crystal  symmetry  system  functional  remark  result  measured
calcite-type iron carbonate  -  -  DFT-PBE  -  energy of formation -1.19 eV per atom  formation enthalpy = -740.6 kJ/mol (298 K)
Ti2Al5  R-3m  -  MACE-MPA-0 (machine-learned potential)  -  energy of formation -0.07 eV per atom  -
lanthanum ferrite  Pm-3m  -  DFT-r2SCAN  -  calculated band gap 0.00 eV  -
TiTaAl6  Cmmm  neutral Al vacancy (site 2 of 3), 32-atom cell, from the pure elements  DFT-PBE  doubtful: it includes the strain energy of another functional's geometry  defect formation energy 2.63 eV  -
Mn2SbPSe6  R3  2D slab, 1 layer  DFT-r2SCAN  -  work function 5.38 eV  -
2H-tungsten diselenide  P6_3/mmc  neutral fluorine at an interstitial site (F_i), under +2.4% of biaxial strain in the (0001) plane, 24-atom cell  PBE+D3(BJ)  -  calculated widest gap near the Fermi level 0.668 eV; calculated gap between filled and empty levels 0.000 eV  undoped WSe2 (2H, P63/mmc): band gap = 1.2 eV (bulk, indirect)
InCu3O2  R-3m  (0001) surface, 13.0 Å film  WC  doubtful: it includes the strain energy of another functional's geometry  surface energy 0.19 J/m²  -
Co2Cu2Al  Imm2  (110) surface, 6.2 Å film  DFT-r2SCAN  doubtful: it includes the strain energy of another functional's geometry  surface energy 1.65 J/m²  -
MgZn2O3  P3m1  Ga substituting for Zn (site 2 of 4), 1 in 12  DFT-PBEsol  -  lattice constant a 3.258 Å; lattice constant c 15.53 Å; mean distance from the doped site to its 4 nearest neighbours 1.892 Å; change in volume per atom 0.689 %  -
rock-salt cesium iodide  -  (001) surface, 15.6 Å film  r²SCAN+D4  -  ionization potential 5.67 eV  CsI (Pm-3m): ionisation energy = 6.4 eV (photoemission threshold)
Ga2AlP2As  P3m1  -  DFT-PBEsol  -  lowest optical phonon at the zone centre (negative if imaginary) 62.20 cm⁻¹; mean electronic relative permittivity 10.56  -
ScAl3N4  P3m1  -  SevenNet-0+D3(BJ) (machine-learned potential)  -  volume 11.3 Å³ per atom  -